Calculated properties

Sn4CdHg3Se8 (space group R3m); SCAN0; calculated energy band gap 1.58 eV
CaMgY2 (space group P4/mmm); GGA-PBEsol; calculated energy band gap 0.00 eV